Computed values

Formula, Space group, Case, Functional, Remark, Result
Pt2Si3, P63/mmc, "Ga substituting for Si (6-fold site), 1 in 24", HSE, -, "near-Fermi-level density of states (DOS, window half-width ≈ 0.4 eV) 0.231 states/eV per atom"
tetragonal U2PtC2, "I4/mmm, no. 139", -, HSE, -, "near-Fermi-level density of states (DOS, window half-width ≈ 0.4 eV) 0.486 states/eV per atom; spin polarization around the Fermi energy 49.53 %; maximum local spin moment 1.386 μB"
Sc2ZrCo3, P-3m1, "neutral Sc vacancy (site 1 of 3), 36-atom cell", r²SCAN, -, "near-Fermi-level density of states (DOS, window half-width ≈ 0.4 eV) 0.521 states/eV per atom; spin polarization around the Fermi energy -0.83 %; net spin magnetic moment per cell 6.976 μB; maximum local spin moment 1.175 μB"
C15 NbCr2, Fd-3m, "Sn substituting for Nb, 1 in 8", DFT-LDA, -, "near-Fermi-level density of states (DOS, window half-width ≈ 0.4 eV) 0.990 states/eV per atom"
Ru9Ir7, P3m1, -, DFT-LDA, -, "near-Fermi-level density of states (DOS, window half-width ≈ 0.4 eV) 0.926 states/eV per atom"
NbVW, Imma, "neutral W vacancy, 36-atom cell", HSEsol, -, "near-Fermi-level density of states (DOS, window half-width ≈ 0.4 eV) 0.451 states/eV per atom"
tetragonal Ru3CoAl4, "P4/mmm, no. 123", -, MS0, -, "near-Fermi-level density of states (DOS, window half-width ≈ 0.4 eV) 0.623 states/eV per atom"
ScRuNiZn, F-43m, -, r²SCAN, -, "near-Fermi-level density of states (DOS, window half-width ≈ 0.4 eV) 0.638 states/eV per atom"
orthorhombic CaLa3Pt2, "Pmc21, no. 26", "neutral calcium antisite on the platinum site (next to 2 Ca and 5 La), 24-atom supercell", GGA-PBEsol, -, "near-Fermi-level density of states (DOS, window half-width ≈ 0.4 eV) 0.991 states/eV per atom"
orthorhombic Ta3MoSi2, "Fmm2, no. 42", "neutral silicon antisite on the molybdenum site, 36-atom supercell", HSE, -, "near-Fermi-level density of states (DOS, window half-width ≈ 0.4 eV) 0.494 states/eV per atom"
rhombohedral Sr4MgIn3, "R-3m, no. 166", -, r2SCAN+SOC, -, "near-Fermi-level density of states (DOS, window half-width ≈ 0.4 eV) 0.574 states/eV per atom"
trigonal niobium(II) sulfide, "P-3m1, no. 164", "cadmium at the niobium position, 1 out of 18", HSE03, -, "near-Fermi-level density of states (DOS, window half-width ≈ 0.4 eV) 0.480 states/eV per atom"
cubic TiRhCuAl, "F-43m, no. 216", "neutral vacancy on the titanium sublattice, 32-atom supercell", r²SCAN, -, "near-Fermi-level density of states (DOS, window half-width ≈ 0.4 eV) 0.665 states/eV per atom"
tetragonal TaV2W2Si10, "I4/mmm, no. 139", "germanium at the silicon position (next to 5 Si, 4 V and 1 W), with 10% germanium", r2SCAN+SOC, -, "near-Fermi-level density of states (DOS, window half-width ≈ 0.4 eV) 0.264 states/eV per atom"
monoclinic Cu4TiSiSe2Te4, "Cm, no. 8", -, r²SCAN, -, "near-Fermi-level density of states (DOS, window half-width ≈ 0.4 eV) 0.469 states/eV per atom"
ω-tungsten diboride, -, -, optPBE-vdW, -, "near-Fermi-level density of states (DOS, window half-width ≈ 0.4 eV) 0.272 states/eV per atom"
Mg7ScRh2Ag6, I4mm, -, OFR2, -, "near-Fermi-level density of states (DOS, window half-width ≈ 0.4 eV) 0.334 states/eV per atom"
Zr7TiN8, P4/mmm, "neutral Zr vacancy (site 2 of 3), 32-atom cell", HSE, -, "near-Fermi-level density of states (DOS, window half-width ≈ 0.4 eV) 0.280 states/eV per atom"
Mg2Sc2Ir4B, I4/mmm, "Cd substituting for Mg, 1 in 8", GAM, -, "near-Fermi-level density of states (DOS, window half-width ≈ 0.4 eV) 0.302 states/eV per atom"
tetragonal Sc4ZrN4, "I4/m, no. 87", "neutral vacancy on the scandium sublattice, 36-atom supercell", r²SCAN, -, "near-Fermi-level density of states (DOS, window half-width ≈ 0.4 eV) 0.288 states/eV per atom"
Rh3Pd, I4/mmm, "neutral Pd vacancy, 32-atom cell", r²SCAN, -, "near-Fermi-level density of states (DOS, window half-width ≈ 0.4 eV) 1.454 states/eV per atom"
monoclinic CaAuZn3, "C2/c, no. 15", "neutral vacancy on the gold sublattice, 30-atom supercell", HSE, -, "near-Fermi-level density of states (DOS, window half-width ≈ 0.4 eV) 0.387 states/eV per atom"
L10 CoPt, "P4/mmm, no. 123", "titanium at the platinum position, 1 out of 16", r2SCAN+rVV10, doubtful, "near-Fermi-level density of states (DOS, window half-width ≈ 0.4 eV) 0.837 states/eV per atom; spin polarization around the Fermi energy -62.46 %; net spin magnetic moment per cell 36.05 μB; maximum local spin moment 2.128 μB"
Zr2Ti3N5, Immm, "neutral B interstitial, 50-atom cell", r²SCAN, -, "near-Fermi-level density of states (DOS, window half-width ≈ 0.4 eV) 0.384 states/eV per atom"
tetragonal Sr3Zr2RuO9, "P4/mmm, no. 123", "calcium at the strontium position (site 1 of 2), 1 out of 6", r2SCAN+D3(BJ)-ATM, -, "near-Fermi-level density of states (DOS, window half-width ≈ 0.4 eV) 0.131 states/eV per atom; spin polarization around the Fermi energy -82.06 %; net spin magnetic moment per cell 4.08 μB; maximum local spin moment 1.264 μB"
tetragonal Au6In, "P4/mmm, no. 123", -, r2SCAN+SOC, -, "near-Fermi-level density of states (DOS, window half-width ≈ 0.4 eV) 0.315 states/eV per atom"
LaFe, R-3m, "Ca substituting for La, 1 in 14", HSE, -, "near-Fermi-level density of states (DOS, window half-width ≈ 0.4 eV) 0.686 states/eV per atom; spin polarization around the Fermi energy -8.36 %; net spin magnetic moment per cell 29.56 μB; maximum local spin moment 2.751 μB"
monoclinic CoAl7, "P2/m, no. 10", "germanium at the aluminum position (site 2 of 5), with 14.3% germanium", DFT-LDA, -, "near-Fermi-level density of states (DOS, window half-width ≈ 0.4 eV) 0.438 states/eV per atom"
cubic ScPt7, "Fm-3m, no. 225", -, MVS, -, "near-Fermi-level density of states (DOS, window half-width ≈ 0.4 eV) 0.873 states/eV per atom"
hexagonal Ni6Ge2Si, "P-62m, no. 189", "copper at the nickel position (13-fold site), 1 out of 18", HSEsol, -, "near-Fermi-level density of states (DOS, window half-width ≈ 0.4 eV) 0.189 states/eV per atom"
PdAuAgSn2, P3m1, -, GGA-PBEsol, -, "near-Fermi-level density of states (DOS, window half-width ≈ 0.4 eV) 0.334 states/eV per atom"
trigonal LaIrSbO6, "P312, no. 149", "neutral interstitial fluorine atom, 27-atom supercell", GGA-PBEsol, -, "near-Fermi-level density of states (DOS, window half-width ≈ 0.4 eV) 0.420 states/eV per atom; spin polarization around the Fermi energy -37.86 %; net spin magnetic moment per cell 3.977 μB; maximum local spin moment 0.649 μB"